With r2SCAN with HSE06 band edges, we obtain for a Si substitutional on Sb (SiSb) in Ba2 La1 O6 Sb1 in R3̄ a ZPL (e⁻ capture at q = 0) of 4.26 eV, a reorganisation energy λ for electron capture by a centre of charge 0 of 1.25 eV, an average phonon energy ⟨ħω⟩ for electron trapping at a defect of charge 0 of 60 meV, a lower bound on the HR factor for electron capture at charge 0 of 20.8, a classical barrier for electron capture by multiphonon emission at a center of charge 0 of 1.81 eV and a peak emission energy Eem for electron capture at charge 0 (if radiative) of 3.01 eV.
Calculations on Ga on Si's site in BaGa2Si2O8 in C2/c (site 8f at 0.14 0.07 0.9) with HSE06 yield a (0/-1) thermodynamic transition level above the valence band edge of 1.17 eV and a (0/-1) thermodynamic transition level below the conduction band edge of 4.83 eV.